| crystal | system | theory | remark | result |
|---|---|---|---|---|
| bare (0001) face of ruthenium | reaction [C2H5O]* + Ru(EtCp)(dmpd) → dmpd* + [C2H5O]Ru(EtCp) (Ru(EtCp)(dmpd) = (2,4-dimethylpentadienyl)(ethylcyclopentadienyl)ruthenium) at a full inhibitor layer of ethanol (bound by EtOH → C2H5O* + ½ H2; 5.7 per nm²), 1.57 nm² supercell | r2SCAN+rVV10 | not checked against measurements; a higher saddle may lie on the way; an inhibitor lifts off the surface, over an unknown barrier; from a constrained structure, not a true saddle | saddle-point energy relative to the isolated reactants 2.41 eV; Ea from the adsorbed state 3.02 eV |
| bare TiN(100) surface | reaction [CH3O3S]* + Mo(CO)6 → [CH3O3S]Mo(CO)5* + CO at a full inhibitor layer of methanesulfonic acid (bound by MeSO3H → CH3SO3* + ½ H2; 5.6 per nm²), less one molecule per cell,, 1.78 nm² supercell | r2SCAN+rVV10 | not checked against measurements | saddle-point energy relative to the isolated reactants 0.60 eV; Ea from the adsorbed state 1.46 eV; reaction energy with the products still adsorbed, referenced to the separated reactants -0.30 eV; ΔEr for non-interacting reactants going to non-interacting products 0.62 eV |